According to PBE+D3(BJ), antimony incorporated on the selenium sublattice (Sb_{Se}) in TeSe (P3₂21) (under +1.6% of biaxial strain in the (0001) plane, 1 in 12) has a c of 11.00 Å, a mean dopant-site bond length (CN = 2) of 2.914 Å and a change in average atomic volume of -0.025 %.

At the non-SCC DFTB+LJ (tight binding) level, an atomically thin sheet of 3R-MoS₂ (R3m) (3 layers) shows a hole effective mass mh* harmonically averaged over directions of 0.610 m_0.

According to r2SCAN meta-GGA, strontium incorporated on the lanthanum sublattice (Sr_{La}) in NaCl-type LaAs (1 in 27) (remark: doubtful: it includes the strain energy of another functional's geometry) has a substitution energy E_sub of 1.53 eV.

According to r2SCAN meta-GGA, a neutral Au vacancy in beta-Ti3Au (Pm-3n) (32-atom cell) has an average nearest-neighbor outward relaxation at the defect site of 0.029 Å and a maximum atomic displacement in the host lattice of 0.031 Å.

At the PBE0@PBE level, AgNO2 (Imm2) shows a computed minimum direct energy gap of 3.987 eV.

According to DFT (PBEsol), the (001) surface of W2Mo3 (C2/m) (8.1 Å film) has a surface energy of 3.76 J m⁻².

At the DFT (PBEsol) level, the ZnTe (110) surface (8.6 Å film) shows a surface energy of 0.34 J m⁻². In experiments on it, the surface energy is 0.56 J/m² ((110) face, fracture energy, fracture experiments).

At the r2SCAN meta-GGA level, MnNiCo₂Pd₁₂ (I4/mmm) (remark: doubtful: it includes the strain energy of another functional's geometry) shows a formation energy referenced to the P4/mmm phases of MnCoPd₆ and NiCoPd₆ of 1.181 meV/atom.

At the DFT-LDA level, the Fe₃Ni₂ (001) surface (Immm) (19.7 Å film) (remark: doubtful: it includes the strain energy of another functional's geometry) shows a surface energy of 2.85 J m⁻².

According to DFT (PBEsol), antimony incorporated on the zinc sublattice (Sb_{Zn}) in Ba₂ZnTeO₆ (Fm3̄m) (1 in 4) has an a of 8.253 Å, a mean dopant-site bond length (CN = 6) of 2.143 Å and a change in average atomic volume of 4.155 %.

According to r2SCAN meta-GGA, KSbS2 (C2/c) has a heat of formation of -0.88 eV/atom.

According to DFT (PBEsol), phosphorus incorporated on the selenium sublattice (P_{Se}) in a sheet of HfSe₂ (5.56% P) has a DOS within ~0.4 eV of EF of 0.229 states/eV per atom.